{"compound": "(101)-oriented α-cristobalite SiO2 capped with 4.9 NH2 per nm² of surface", "system": "tetrakis(ethylmethylamido)hafnium adsorbed, simulation cell cross-section 1.63 nm²", "method": "transition-state theory on r2SCAN+rVV10", "remark": "not checked against measurements; the slab has a lower form; the surface is metastable, as it has a lower form", "log10(k_des/s⁻¹) for molecular desorption at 150 °C": 11.5}
{"compound": "clean W(110) surface", "system": "tetrakis(dimethylamido)hafnium adsorbed on a full inhibitor layer of acetone (bound by acetone → C3H5O* + ½ H2; 4.7 per nm²), simulation cell cross-section 1.48 nm²", "method": "transition-state theory on rev-vdW-DF2//r2SCAN+rVV10", "remark": "not checked against measurements; with estimated vibrations", "log10(k_des/s⁻¹) for molecular desorption at 150 °C": 12.6}
{"compound": "amorphous HfO2 film surface with an areal OH density of 6.7/nm²", "system": "reaction Hf(NEtMe)4 → HfC12H32N4(H)* (in which the surface's O-H bond parts, with what it took from the surface in brackets; Hf(NEtMe)4 = tetrakis(ethylmethylamido)hafnium) at a full inhibitor layer of aniline (bound by aniline + OH* → C6H6N* + H2O; 4.2 per nm²), less one molecule per cell,, 1.19 nm² supercell, gas pressure 10 Pa", "method": "transition-state theory on optB88-vdW//r2SCAN+rVV10", "remark": "not checked against measurements; one patch of a glass that a learned potential made; with estimated vibrations", "log10 of the reverse rate constant in s⁻¹ at 250 °C": 9.1}
{"compound": "clean Cu(111) surface", "system": "reaction C2H2N3* + H2O → triazole + OH* at a full inhibitor layer of 1,2,4-triazole (bound by triazole → C2H2N3* + ½ H2; 5.4 per nm²), 1.48 nm² supercell, gas pressure 10 Pa", "method": "transition-state theory on rev-vdW-DF2//r2SCAN+rVV10", "remark": "r2SCAN+rVV10 missed its lab check on layers' densities and losses; an upper limit; from a constrained structure, not a true saddle; includes a rearrangement of the surface; other bonds change too; the loss may only thin the layer; with estimated vibrations", "log10 of the site-normalized net reaction rate in s⁻¹ at 150 °C, with competing channels neglected": 0.8, "log10 of the site-normalized net reaction rate in s⁻¹ at 250 °C, with competing channels neglected": 1.5, "log10 of the site-normalized net reaction rate in s⁻¹ at 350 °C, with competing channels neglected": 1.8, "log10 of the site-normalized net reaction rate in s⁻¹ at 450 °C, with competing channels neglected": 2.1}
{"compound": "Si(100)-(2×1), with one H on each dimer atom, carrying the product of Mo(PhEt)2 → Mo(PhEt)* + PhEt (with further changes of bonds)", "system": "H2 adsorbed, simulation cell cross-section 1.18 nm²", "method": "rev-vdW-DF2//r2SCAN+rVV10", "remark": "not checked against measurements; the precursor's own reaction is doubtful", "ΔE_ads for the molecularly adsorbed state (negative = stable) [eV]": -0.07}
{"compound": "clean CoSi2(111) surface with Si-Co-Si trilayer termination", "system": "reaction C4H9S* → C4H9* + S* at a full inhibitor layer of butanethiol (bound by BuSH → C4H9S* + H*; 3.6 per nm²), simulation cell cross-section 1.10 nm²", "method": "optB88-vdW//r2SCAN+rVV10", "remark": "r2SCAN+rVV10 missed its lab check on layers' densities and losses", "E_a [eV]": 1.34}
{"compound": "pristine (100) surface of TiN", "system": "(1,3-cyclohexadiene)(p-cymene)ruthenium adsorbed on a full inhibitor layer of aniline (bound by aniline → C6H6N* + ½ H2; 4.5 per nm²), less one molecule per cell,, simulation cell cross-section 1.78 nm²", "method": "transition-state theory on optB88-vdW//r2SCAN+rVV10", "remark": "not checked against measurements; its electronic state is in doubt; with estimated vibrations", "Arrhenius parameter E_a of molecular desorption at 250 °C [eV]": 1.06, "log10(k_des/s⁻¹) for molecular desorption at 150 °C": 6.3, "log10(k_des/s⁻¹) for molecular desorption at 250 °C": 8.7, "log10(k_des/s⁻¹) for molecular desorption at 350 °C": 10.3}
{"compound": "wurtzite-structure (B4) CoO(0001) with 5.7 bridging OH per nm², standing in for the native oxide of cobalt", "system": "reaction C2H5O* + H2 → EtOH + H* at a full inhibitor layer of ethanol (bound by EtOH + OH* → C2H5O* + H2O; 5.7 per nm²), 1.40 nm² supercell, gas pressure 10 Pa", "method": "transition-state theory on r2SCAN+rVV10", "remark": "this method missed its lab check on layers' densities and losses; includes a rearrangement of the surface; the loss may only thin the layer; the reference surface relaxed to a lower form", "log10 of the site-normalized net reaction rate in s⁻¹ at 150 °C, with competing channels neglected": -7.3, "log10 of the site-normalized net reaction rate in s⁻¹ at 250 °C, with competing channels neglected": -4.4, "log10 of the site-normalized net reaction rate in s⁻¹ at 350 °C, with competing channels neglected": -2.6, "log10 of the site-normalized net reaction rate in s⁻¹ at 450 °C, with competing channels neglected": -1.5}
{"compound": "hydroxylated monoclinic ZrO2(-111), with 4.5 bridging OH per nm², carrying the product of O-H* + MoO2(acac)2 → O-MoO2(acac)* + Hacac", "system": "reaction MoO2(acac)* + H2 → (MoO2(acac)·H2)* (with its H-H bond parted), simulation cell cross-section 1.33 nm²", "method": "rev-vdW-DF2//r2SCAN+rVV10", "remark": "not checked against measurements; a lower path may exist", "activation energy from the adsorbed state [eV]": 1.82, "ΔE‡ relative to the separated reactants [eV]": 1.68}
{"compound": "clean Co(0001) surface", "system": "reaction Mo(NtBu)2(NMe2)2 → Mo(NtBu)2(NMe2)* + NMe2* (Mo(NtBu)2(NMe2)2 = bis(tert-butylimido)bis(dimethylamido)molybdenum), simulation cell cross-section 1.47 nm²", "method": "RPBE//r2SCAN+rVV10", "remark": "r2SCAN+rVV10 missed its lab check on barriers; from a constrained structure, not a true saddle", "activation energy from the adsorbed state [eV]": 0.35, "ΔE‡ relative to the separated reactants [eV]": 1.57}
{"compound": "amorphous Al2O3 film surface with an areal OH density of 7.2/nm²", "system": "MoCl5 adsorbed on a full inhibitor layer of butyltrihydroxysilane (bound by Si(nBu)(OH)3 + OH* → SiC4H11O3* + H2O; 3.6 per nm²), simulation cell cross-section 1.11 nm²", "method": "optB88-vdW//r2SCAN+rVV10", "remark": "not checked against measurements; one patch of a glass that a learned potential made; the slab has a lower form", "ΔE_ads for the molecularly adsorbed state (negative = stable) [eV]": -0.68}
{"compound": "clean Mo(110) surface", "system": "reaction C4H7O* + H2 → C4H8O + H* at a full inhibitor layer of butanoic acid (bound by nPrCOOH → C4H7O* + O* + ½ H2; 3.9 per nm²), 1.54 nm² supercell, gas pressure 10 Pa", "method": "transition-state theory on r2SCAN+rVV10", "remark": "this method missed its lab check on layers' densities and losses; the top comes before the co-reactant splits; with estimated vibrations", "log₁₀ of the Arrhenius prefactor for the surface reaction starting from the adsorbed state, in s⁻¹, at 250 °C": 14.1, "log10 of the surface reaction rate constant relative to the adsorbed state, k in s⁻¹, T = 250 °C": 12.4}
{"compound": "Ru(0001) with O adatoms occupying 25% of the hcp hollow sites in a (2×2) array", "system": "MoO2Cl2 adsorbed on a full inhibitor layer of aniline (bound by aniline → C6H6N* + ½ H2; 4.0 per nm²), 1.76 nm² supercell, gas pressure 10 Pa", "method": "transition-state theory on optB88-vdW//r2SCAN+rVV10", "remark": "not checked against measurements; with estimated vibrations", "lg θ_eq for molecular adsorption at 400 °C, with no reactions considered": -7.6}
{"compound": "non-crystalline Si3N4 with 4.3 surface NH2 and 4.3 surface NH per square nanometer", "system": "reaction N-[C6H12BO2]* + HfCl4 → N-HfCl3* + [C6H12BO2]Cl at a full inhibitor layer of pinacolborane (bound by HBpin + H* → BC6H12O2* + H2; 1.7 per nm²), simulation cell cross-section 1.16 nm²", "method": "rev-vdW-DF2//r2SCAN+rVV10", "remark": "not checked against measurements; its edge-sharing tetrahedra may be unusually reactive; one patch of a glass that a learned potential made; the slab has a lower form", "ΔE, separated reactants → adsorbed products [eV]": -0.91, "E(separated products) − E(separated reactants) [eV]": -0.02}
{"compound": "uncovered cubic TaN(100) in a distorted form", "system": "reaction Hf(NMe2)4 → C8H23HfN4* + H* (by C-H scission, with the H going to the surface's N; Hf(NMe2)4 = tetrakis(dimethylamido)hafnium), simulation cell cross-section 1.54 nm²", "method": "optB88-vdW//r2SCAN+rVV10", "remark": "r2SCAN+rVV10 missed its lab check on barriers; its electronic state is in doubt; the ideal slab's distortion is peculiar to this cell", "ΔE‡ relative to the separated reactants [eV]": -2.38}
{"compound": "clean Pt(111) surface", "system": "MoO2Cl2 adsorbed on a full inhibitor layer of acetic acid (bound by AcOH → C2H3O2* + ½ H2; 7.2 per nm²), less one molecule per cell,, simulation cell cross-section 1.67 nm²", "method": "transition-state theory on optB88-vdW//r2SCAN+rVV10", "remark": "not checked against measurements; with estimated vibrations", "Arrhenius parameter E_a of molecular desorption at 400 °C [eV]": 0.66, "log10(k_des/s⁻¹) for molecular desorption at 250 °C": 10.0, "log10(k_des/s⁻¹) for molecular desorption at 400 °C": 11.5, "log10(k_des/s⁻¹) for molecular desorption at 550 °C": 12.4}